At the r2SCAN level, Nb₄WMo₂Bi (Pmmm, no. 47) shows a formation enthalpy of 0.10 eV atom⁻¹.

At the r2SCAN+U level, SrFeSi₂O₆ (Ama2, no. 40) shows a formation enthalpy of -2.89 eV atom⁻¹.

At the r2SCAN+rVV10 level, CrIr₂O₇ (P2₁/c, no. 14) shows a formation enthalpy of -1.21 eV atom⁻¹.

At the r2SCAN level, KNaBaSrIr₆Ge₆ (P4mm, no. 99) shows a formation enthalpy of -0.58 eV atom⁻¹.